Simulation summary

Ga2B3P5 (Imm2), Sn substituting for P (next to 1 B), 1 in 15 | r2SCAN+rVV10 | substitution energy 2.7 eV
rock-salt calcium oxide (Fm-3m), Bi_{Ca} defect, 1 in 16 | rVV10 (remark: doubtful: it includes the strain energy of another functional's geometry) | substitution energy 6.5 eV
beta-Y2NCl3 (C2/m), I substituting for Cl (site 2 of 3), 1 in 18 | WC (remark: doubtful: it includes the strain energy of another functional's geometry) | substitution energy 1.3 eV
orthorhombic silicon disulfide, Mg_{Si} defect, 1 in 12 | DFT-LDA (remark: doubtful: it includes the strain energy of another functional's geometry) | substitution energy 1.9 eV
AgAlSiSe4 (I-4), Zn_{Ag} defect, 1 in 5 | HSE (remark: doubtful: it includes the strain energy of another functional's geometry) | substitution energy 1.2 eV
NbWS2Se2 (P3m1), I_{Se} defect (site 3 of 4), 1 in 16 | HSE (remark: doubtful: it includes the strain energy of another functional's geometry) | substitution energy 0.1 eV
NaBTiO$_{4}$ (I$\bar{4}$, No. 82), Zn dopant on a B site, 1 in 5 | GGA-PBEsol | substitution energy 5.1 eV
Pb7SnS8 (P4/mmm), As_{S} defect (site 3 of 4), 1 in 16 | SG4 (remark: doubtful) | substitution energy 1.5 eV
In5AlP4As2 (P-4m2), Ga substituting for In (next to 4 As), 1 in 20 | WC (remark: doubtful: it includes the strain energy of another functional's geometry) | substitution energy -0.2 eV
alpha-UH2O4, Nb_{U} defect, 1 in 8 | GGA-PBEsol | substitution energy 5.4 eV
YB2C (Pbam), P_{B} defect (next to 1 B and 2 C), 1 in 16 | BEEF-vdW (remark: doubtful: it includes the strain energy of another functional's geometry) | substitution energy 1.5 eV
Ag6Al5 (Cm), Pb_{Al} defect (next to 4 Ag and 8 Al), 1 in 15 | PET-MAD-S 1.6 (machine-learned potential) | substitution energy 1.1 eV
A15 trichromium silicide, Ta_{Cr} defect, 1 in 24 | r²SCAN | substitution energy 0.4 eV
Au4Sn2Sb (P2_1/m), Ag_{Au} defect (7-fold site), 1 in 16 | GGA-PBEsol | substitution energy 0.4 eV
Cd3PCl3 (Pm), Al_{Cd} defect (site 2 of 3), 1 in 12 | r2SCAN+D3(BJ)-ATM | substitution energy 0.4 eV
Li7TaO6 (R3), Co_{Li} defect (site 1 of 3), 1 in 14 | r2SCAN+rVV10 | substitution energy 3.7 eV
La2GaAl5 (Amm2), Pb_{Ga} defect, 1 in 4 | HSE (remark: doubtful) | substitution energy 0.6 eV
CaRuPd2Ga4 (R-3m), Hf substituting for Ca, 1 in 4 | SevenNet-0 (machine-learned potential) | substitution energy 1.1 eV
La3SnO3 (P-1), As_{O} defect (site 3 of 3), 1 in 12 | GGA-PBEsol | substitution energy 4.4 eV
Sb$_{2}$Se$_{2}$Te (R$\bar{3}$m, No. 166), Lu dopant on a Sb site, 1 in 14 | rVV10 | substitution energy -3.2 eV
CaGeTe2 (R-3m), P_{Te} defect, 1 in 14 | HSE (remark: doubtful: it includes the strain energy of another functional's geometry) | substitution energy 1.6 eV
ZrNi2Si3 (C2/m), Zn substituting for Si (5-fold site), 1 in 24 | DFT-LDA (remark: doubtful: it includes the strain energy of another functional's geometry) | substitution energy 2.1 eV
ZrFeZn4 (F-43m), Ru_{Fe} defect, 1 in 4 | HSE (remark: doubtful: it includes the strain energy of another functional's geometry) | substitution energy -3.3 eV
TiNb2Mo5 (I4/mmm), Ta_{Ti} defect, 1 in 4 | HSE | substitution energy -0.4 eV